Simulation summary

1. free-standing (110) slab of tetragonal (P42/nmc) HfO2 with 6 cation layers, 4 adsorbed H2O per face per 26 Å² surface unit cell, indices based on a 3.6 × 3.6 × 5.2 Å unit cell: r2SCAN+rVV10 (remark: not checked against measurements) effective co-ordination number of cation layer 1, counting inwards from each face and averaging the two 7.8, effective co-ordination number of cation layer 2, counting inwards from each face and averaging the two 6.3, effective co-ordination number of cation layer 3, counting inwards from each face and averaging the two 6.9